First-principles data

Mg2TiGeO6 (R3) | DFT-PBE | lattice parameter a 5.064 Å | lattice constant c 13.94 Å | mass per unit volume 4.268 g/cm^3 | average nearest-neighbor distance 1.917 Å | average distance from Ge to its 6 nearest neighbors 1.943 Å
In2GaPAs2 (Imm2), neutral vacancy on the As sublattice (next to 2 Ga and 2 In), 30-atom cell | r²SCAN+D3(BJ) (remark: doubtful: the moment doesn't fit the electron count, so bands are partly filled on this k-mesh) | total spin moment ms of the cell 0.897 μ_B | maximum local spin moment 0.064 μ_B
FeAlGaF9 (P3m1) | PBE+U | maximum local spin moment 4.371 μ_B
Na2Be2O3 (P21/c), substitutional Hg on the Na site, 1 in 8 | DFT-PBEsol (remark: doubtful: the moment doesn't fit the electron count, so bands are partly filled on this k-mesh) | calculated largest spacing between adjacent energy levels near the Fermi level 2.410 eV | calculated energy of the lowest unoccupied state relative to the highest occupied state 0.000 eV
chalcopyrite CuInSe2 (I-42d) | DFT-r2SCAN | lattice parameter a 5.804 Å | lattice constant c 11.67 Å [lab value: a = 5.785, c = 11.57 Å (chalcopyrite, 298 K)]
Ge2BiSbSe5 (Cm) | DFT-PBEsol | mean atomic volume 25.9 Å³/atom
Co4HfZrSi4 (010) surface (C2/m), 7.4 Å film | PET-OMat-S (machine-learned potential) | E_surf 2.43 J/m2
Al2PAs (Pm), substitutional S on the P site (site 1 of 3), 16.7% S | AM05 (remark: doubtful) | total spin moment ms of the cell 0.401 μ_B | maximum local spin moment 0.015 μ_B